Simulation summary

| Compound | Space group | Case | Theory | Remark | Result |
|---|---|---|---|---|---|
| YB (100) surface | Cmcm | 7.0 Å thick layer | LDA | - | work function 4.0 eV |
| RbSeO4F | P-1 | - | r²SCAN | - | mean electron effective mass 2.83 electron masses |
| Zr3Te2 | I4/mmm | bromine substituting for tellurium, substituted fraction x = 1/10 | HSE06+D3(BJ) | - | density of states within about 0.4 eV of the Fermi level 0.403 states/eV per atom |
| La5Ru2Ga | Fmmm | Ca substituting for La (site 1 of 3), 1 in 20 | r²SCAN | - | density of states within about 0.4 eV of the Fermi level 0.826 states/eV per atom |
| MgIrAgIn | F-43m | - | PBEsol | - | elastic constant C44 77.71 GPa; Poisson's ratio (Hill average) 0.387 |
| CuSiP2 | I-42d | - | r²SCAN | - | volume 18 Å³ per atom |
| Ca3Sb2P | P6_3 | - | BEEF-vdW | - | density of states within about 0.4 eV of the Fermi level 0.136 states/eV per atom; highest zone-centre vibration of the computed cell 249.9 cm⁻¹; energy of mixing from CaP and CaSb in the P-62m structure 59.21 meV/atom |
| CaAu2In (10-10) surface | P6_3/mmc | 4.1 Å thick layer | HSE06 | doubtful: it includes the strain energy of another functional's geometry | surface energy 1.0 J/m² |